Computed values

crystal & system & method & remark & Em of the substitutional Y–Rh vacancy pair along [-101] [eV] & Em of the substitutional Y–Rh vacancy pair along [1-21] [eV] \\
\hline
Y diffusion along the coincidence interface of Rh(111) with Al-terminated α-Al2O3(0001) & matched at 3:1 surface cells, rotated by 30°, Al2O3 strained by -2.2% and -2.2% & DFT-r2SCAN & this method missed its lab check; an idealized interface; the cell's two interfaces act on each other across the thin layer & 2.27 & 2.27 \\